| Compound | Space group | System | Functional | Margin from the conduction edge up to the lowest empty d level by G0W0 from HSE06 [eV] |
|---|---|---|---|---|
| MoV3O6 | #146 | - | spin-polarised G₀W₀@HSE06 | 0.00 |
| VTiMgO4 | #74 | start: HSE06 | spin-polarised G₀W₀@HSE06 | 0.00 |
| brunogeierite (iron(II) orthogermanate) | - | - | spin-polarised G₀W₀@HSE06 | 1.33 |
| spinel Rh2MnO4 | - | - | spin-polarised G₀W₀@HSE06 | 0.00 |
| Ba3Mn2O8 | R-3m | - | spin-polarised G₀W₀@HSE06 | 0.00 |
| Zn2Fe3CrO8 | R-3m | - | spin-polarised G₀W₀@HSE06 | 0.00 |
| Fe2Ba3O6 | #139 | - | spin-polarised G₀W₀@HSE06 | 0.00 |
| V2ZrO6 | #8 | - | spin-polarised G₀W₀@HSE06 | 0.00 |
| iron titanium trioxide | #9 | - | spin-polarised G₀W₀@HSE06 | 0.00 |
| InVO3 | Pnma | - | spin-polarised G₀W₀@HSE06 | 1.05 |
| Mn3Li2F8 | #166 | start: HSE06 | spin-polarised G₀W₀@HSE06 | 2.41 |
| NiTeO4 | #14 | - | spin-polarised G₀W₀@HSE06 | 2.78 |
| V2Si2O7 | #2 | - | spin-polarised G₀W₀@HSE06 | 0.00 |
| VMgO3 | #62 | - | spin-polarised G₀W₀@HSE06 | 0.00 |
| V2CaO5 | #59 | - | spin-polarised G₀W₀@HSE06 | 0.00 |
| AlVO3 | R-3 | - | spin-polarised G₀W₀@HSE06 | 0.00 |